{"compound": "Cu2PtBr6", "space_group": "R-3", "method": "r2SCAN+rVV10", "field gradient Vzz at Br [10²¹ V/m²]": 47.27, "asymmetry η of the gradient at Br": 0.57, "quadrupole resonance frequency of ⁷⁹Br [MHz]": 185.7, "quadrupole coupling of ⁷⁹Br [MHz]": 352.8}
{"compound": "NbOBr2", "space_group": "C2", "method": "r2SCAN+rVV10", "field gradient Vzz at Br [10²¹ V/m²]": -20.57, "asymmetry η of the gradient at Br": 0.51, "quadrupole resonance frequency of ⁷⁹Br [MHz]": 80.0, "quadrupole coupling of ⁷⁹Br [MHz]": 153.5}